[N12] Cd4S3Se in Pmn21, Pb substituting for Cd (site 1 of 3), 1 in 16 (remark: doubtful: it includes the strain energy of another functional's geometry): ΔE_sub = 0.73 eV
[AM05] orthorhombic MoRh₈Ta in Cmmm: calculated band-gap energy = 0.00 eV
[HSE06 hybrid DFT] PbCd3S4 in Cm, N substituting for S (next to 3 Cd), 1 in 16 (remark: doubtful: it includes the strain energy of another functional's geometry): ΔE_sub = 3.55 eV
[optB86b-vdW] rhombohedral cadmium metastannate, substitutional Ag impurity at the Sn site, 12.5% Ag: net μ_spin per cell = 0.999 μ_B, highest spin moment of any atom = 0.315 μ_B